formula  case  functional  remark  result
elementary step Mo(PF₃)₄* + * → Mo(PF₃)₃* + PF₃* on Mo(110)  -  rev-vdW-DF2  an earlier saddle may be higher  breaking Mo-F bond distance at the TS 2.69 Å; transition-state imaginary-mode wavenumber with immobile slab atoms, sign dropped 44 cm-1; q_ads(TS), net Bader charge -1.06 e; zero-point vibrational energy correction to the forward reaction barrier 0.00 eV
SiH2Cl2 adsorbed on bare C54-TiSi2(001)  coverage 0.64 per nm², intact  r2SCAN+rVV10  the thin slab distorts; the surface is metastable, as it has a lower form; at best metastable, as a reacted form is lower in r2SCAN+rVV10  shortest Si–Si adsorbate–surface bond 2.58 Å; shortest Si(adsorbate)-Ti(surface) bond length 2.57 Å; shortest H(adsorbate)-Ti(surface) bond length 1.85 Å; maximum adsorption-induced Si–H bond length change 0.223 Å; maximum adsorption-induced Si–Cl bond length change 0.073 Å
amorphous SiO₂ film surface with an areal OH density of 4.1/nm²  reaction [C2H2N3]* + Ru(tmm)(CO)3 → [C2H2N3]Ru(tmm)(CO)2* + CO (Ru(tmm)(CO)3 = tricarbonyl(trimethylenemethane)ruthenium) at a full inhibitor layer of 1,2,4-triazole (bound by triazole + OH* → C2H2N3* + H2O; 3.4 per nm²), less one molecule per cell,, 1.45 nm² cell  optB88-vdW//r2SCAN+rVV10  not checked against measurements; from a constrained structure, not a true saddle; one patch of a glass that a learned potential made; the slab has a lower form  TS energy relative to separated reactants 1.10 eV; reaction barrier from the adsorbed state 1.95 eV
bare Ru(0001)  reaction SiH3(NiPr2) → SiH3* + NiPr2* (dissociative adsorption), 1.01 nm² cell  r2SCAN+rVV10  not checked against measurements; other bonds change too  reaction energy with the separated reactants as the zero of energy, to the product -3.17 eV
Si vacancy near the interface of SiO2 on 4H-SiC(11-20)  6.8 Å into the 4H-SiC from interface 2, at a site bonded to 4 C  DFT-HSE06  one site in one model; the defect moves or rebonds away from this site; this method missed its lab check  fixed-geometry +2 → +1 level above the valence-band edge of 4H-SiC 1.68 eV; ionic relaxation energy in charge state +1 after a vertical transition from charge state +2 0.36 eV; fixed-geometry +1 → +2 level above the valence-band edge of 4H-SiC 0.96 eV; ionic relaxation energy in charge state +2 after a vertical transition from charge state +1 0.37 eV; configuration coordinate displacement ΔQ for the +2/+1 transition 0.8 amu^½ Å
ionization of [As(H₂PO₄)(OH)₂] in water to its conjugate base [As(HPO₄)(OH)₂]⁻ and H⁺  ligand, in any protonation state: phosphate  ωB97M-V/SMD//B3LYP-D4 with 12 explicit outer waters  this method missed its lab check; the method's mean absolute error on like measurements is 1.6 log units  acid dissociation exponent at 25 °C -0.1; ΔG°_rxn(25 °C) -0.7 kJ mol⁻¹
HF + GeCl(OH)₂(OGeH₃) → GeH₃(OH) + GeFCl(OH)₂ (in water)  undissociated molecules at 1 mol/L in pure water, no explicit solvent  ωB97M-V/SMD//B3LYP-D4  checked against only a few measurements; the continuum hydrates HF too weakly  ΔG of reaction (25 °C) -18.7 kJ mol⁻¹; electronic reaction energy -10.3 kJ mol⁻¹
amorphous phase of InGaZnO₄ (3 K/ps quench)  O atom (bonded to 1 Ga and 3 Zn; 3.93 Å from the defect) at interstitial H (charge +1; as a hydroxyl; nearest metals Zn at 2.4 Å, In at 2.6 Å, In at 2.7 Å, Zn at 2.9 Å and Zn at 3.0 Å)  LAK on r2SCAN geometries  such values missed their lab check; a learned potential made the glass  C_Q(¹⁷O) 1.70 MHz
amorphous In-Ga oxide (In:Ga = 3:1)  O atom (bonded to 4 In at 2.11 to 2.32 Å), defect-free, quenched sample 1  HSE06 on r2SCAN geometries  such values missed their lab check; a learned potential made the glass  C_Q(¹⁷O) -3.74 MHz
CH₃O adsorbed on Ru/Si-terminated CsCl-type RuSi(110)  -  rev-vdW-DF2  -  shortest adsorbate-to-substrate O–Si bond distance 1.67 Å; d(C–H) in the adsorbate 1.10 Å; d(C–O) in the adsorbate 1.43 Å
vitreous Na₂Si₂O₅  reaction Na-O + H2O → Na-OH + H-O of one molecule with one Na-O bond, at one 2.2 Å bond picked as typical, with the attacked Na bonded to 6 O, and the leaving O to 1 Si and 3 Na at angles of 93°, 103° and 124° to the bond  r2SCAN+rVV10  barely checked against measurements; a learned potential made the glass; other bonds change too; probably about 0.2 eV too low, to judge by coupled cluster on molecules; the search is unsure in glasses with a metal; includes the molecule's move from another atom, where it may react more easily; the attacked bond doesn't fully break  activation barrier ΔE‡ referenced to the molecule's most stable precursor state at the bond 1.16 eV
P-4m2 phase of Si₃Ge with arsenic substituted for 2.08% of its germanium atoms (2.5×10²⁰ dopants per cm³)  ordered alloy, periodic array of neutral dopants, at the undoped r2SCAN lattice, site symmetry -42m  DFT-r2SCAN  not checked against measurements  mean NN distance dNN of As 2.431 Å; As displacement from the substitutional site 0.00 Å; average nearest-neighbor distance of the replaced atom in the undoped crystal 2.396 Å